Task: estimate the r2SCAN+SOC result for Hf₂Ag₇Au in Amm2, no. 38 (remark: doubtful: it includes the strain energy of another functional's geometry).
Answer: energy of mixing from HfAu4 and HfAg4 in the I4/mmm structure 15.74 meV/atom